Computed values

Compound  Space group  Case  Method  Remark  Result
RbLaRu2O6  P4/mmm  -  DFT (PBE)  -  ρ 6.886 g/cm³; avg. NN distance rNN 2.129 Å; lattice parameter a 4.034 Å; lattice parameter c 7.744 Å; average distance from the La site to its 12 nearest neighbors 2.703 Å
Fe2Ge3Si  Fmm2  -  PET-OMat-S (machine-learned potential)  -  formation enthalpy -0.08 eV/atom
Ge5SSeTe3  Cm  uniaxial strain ∥ [010]: +2%  DFT-LDA  doubtful: the gap is so narrow that the bands may be inverted  conduction-band effective mass 0.15 m₀
AgInSTe  I212121  -1.5% uniaxial strain along [010]  DFT (PBEsol)  -  volume 28.0 Å³ per atom